RPBE gives antiperovskite La3InN an average DOS within approximately ±0.2 eV of the Fermi level of 0.462 states/eV per atom.
PET-MAD-S 1.6 (machine-learned potential) gives C1 N5 Ta5 Zr1 (space group P3m1) a ΔEf of -1.26 eV atom⁻¹.
PET-MAD-S 1.6 (machine-learned potential) predicts that Ta2Nb2CN3 (space group Cm) (+3% uniaxial strain along [100]) has a volume per atom of 11.1 Å³ per atom.
PBE predicts that C7 Nb3 Ta4 (space group R-3m) (biaxial ε∥ = +2%, (0001) plane) has an average DOS within approximately ±0.4 eV of the Fermi level of 0.348 states/eV per atom, a strain-induced change in total energy of 16.45 meV per atom and a mean in-plane normal stress in the tension-positive convention of 11.30 GPa.
In the lab, Hg1 S1 (red Hg1 S1, P3121) shows a band gap of 2.1 eV. HSE06 predicts that Hg1 S1 (space group P63mc) (initial space group P63mc, form 2) has a calculated smallest direct gap of 0.415 eV.
r2SCAN predicts that As2 Na3 Sc1 (space group Cmmm) has a ΔEf of -0.57 eV atom⁻¹.
When unstrained TiO2 (rutile, P42/mnm) is measured, the highest zone-centre phonon is 826 cm⁻¹ (Raman-active B2g mode). GFN1-xTB (tight binding) predicts that rutile TiO2 (space group P42/mnm) (biaxial ε∥ = +2.25%, (001) plane) (remark: without LO-TO splitting) has an ω_max(Γ) of 627 cm^-1.
PBE0@PBE gives Cs2Au2I3Cl3 (space group Fmm2) (-3.6% uniaxial strain along [001]) a calculated Eg of 1.69 eV.
PET-OMat-S (machine-learned potential) predicts that Ge3 Sn1 Zr4 (space group P3m1) (biaxial ε∥ = +1.2%, (0001) plane) has a strain-induced change in total energy of 2.048 meV per atom and a mean in-plane normal stress in the tension-positive convention of 1.245 GPa.
PBE gives Al1 Co2 W1 (space group P4/mmm) a lowest optical phonon frequency at Γ (imaginary shown as negative) of 150.6 cm^-1.
r2SCAN gives A15 V3As (space group Pm-3n) (biaxial ε∥ = +0.5%, (110) plane) a strain-induced change in total energy of 0.822 meV per atom and a mean in-plane normal stress in the tension-positive convention of 2.016 GPa.
r2SCAN predicts that N1 V1 (space group P63/mmc) ((0001)-plane biaxial strain: -3%, cell clamped out of plane) has an average nearest-neighbor distance of 2.026 Å, a d_min(V–first shell) of 2.026 Å and a maximum first-shell V–neighbour separation r_max of 2.026 Å.
PBEsol gives F1 N1 Zr1 (space group P42/mmc) a theoretical density of 6.061 g/cm3 and an average nearest-neighbor distance of 2.228 Å.
PBEsol predicts that Au1 Cu2 Sn1 (space group F-43m) has an average DOS within approximately ±0.2 eV of the Fermi level of 0.235 states/eV per atom and an average electron speed at the Fermi level of 10.99 10⁵ m/s.
PET-OMat-S (machine-learned potential) gives Ga1 Ir4 Zr1 (space group F-43m) a compression modulus of 220 GPa.
LDA predicts that C1 Cr1 Ta1 W1 (space group P-3m1) has a lattice parameter along the a axis of 2.974 Å, a cell length c of 13.12 Å, a theoretical density of 14.17 g/cm3, an average nearest-neighbor distance of 2.251 Å, a d_min(Cr–first shell) of 2.596 Å and a maximum first-shell Cr–neighbour separation r_max of 2.974 Å.
LDA gives SnC (space group P3m1) an average DOS within approximately ±0.2 eV of the Fermi level of 0.233 states/eV per atom.
r2SCAN predicts that Cd4 S3 Se1 (space group Pmm2) (biaxial ε∥ = +1.6%, (001) plane) has a volume per atom of 26.4 Å³ per atom.
MACE-MPA-0 (machine-learned potential) predicts that La1 O8 Ta2 Y1 (space group P2) (biaxial ε∥ = +1%, (010) plane) has a strain-induced change in total energy of 2.303 meV per atom and a mean in-plane normal stress in the tension-positive convention of 2.711 GPa.
r2SCAN predicts that Ba1 Hf1 O9 Si3 (space group P-6c2) (biaxial ε∥ = +1.6%, (0001) plane) has a CBM effective mass of 0.65 m_e.
PBEsol gives Hf1 O3 Zn1 (space group R32) (under uniaxial strain of +2.25% in the [0001] direction) a calculated Eg of 3.31 eV.
PBE gives In3 Ni2 (space group P-3m1) (biaxial ε∥ = -1%, (0001) plane) (remark: doubtful) a strain-induced change in total energy of 2.127 meV per atom.
PET-OMAD-S (machine-learned potential) gives InAl3Sb4 (space group Amm2) a volume per atom of 30.4 Å³ per atom.
HSE06 gives Br5 Na2 Rb3 (space group I4/mmm) a calculated smallest direct gap of 4.958 eV.
PBE gives F3 Li1 Na2 (space group P-3m1) ((0001)-plane biaxial strain: +2%, cell clamped out of plane) a calculated smallest direct gap of 6.350 eV.
HSE06@PBE gives Ge3Si3N8 (space group Pm) (+1% biaxial strain in the (010) plane) a calculated Eg of 4.66 eV.
As measured, unstrained SiC (phase not stated) has an electron mass of 0.6 m_e. AM05 predicts that wurtzite SiC ((10-10)-plane biaxial strain: +2.4%, cell clamped out of plane) has a CBM effective mass of 0.36 m_e.
rev-vdW-DF2 predicts that Hf1 Te4 W1 (space group P3m1) (at p = 6 GPa) has a dilatation ΔV/V of -11.38 %.
PET-MAD-S 1.6 (machine-learned potential) gives Al1 Ga3 Sb4 (space group Amm2) (under uniaxial strain of +2% in the [010] direction) a strain-induced change in total energy of 2.739 meV per atom and a uniaxial stress σ (positive in tension) of 1.512 GPa.
PBEsol gives Al1 In1 P1 Sb1 (space group R3m) (biaxial ε∥ = +1%, (0001) plane) a volume per atom of 27.6 Å³ per atom.
Experimentally, unstrained Mg2Pb (antifluorite, Fm-3m) has a density of 5.1 g/cm³. PBEsol gives Mg2Pb (space group Fm-3m) (-2% uniaxial strain along [110]) a theoretical density of 5.388 g/cm3, an average nearest-neighbor distance of 2.935 Å, a d_min(Mg–first shell) of 2.935 Å, a maximum first-shell Mg–neighbour separation r_max of 2.961 Å and a mean transverse normal strain of 0.520 %.
LDA gives 2H-WSSe (space group P63mc) a ΔEf of -0.82 eV atom⁻¹.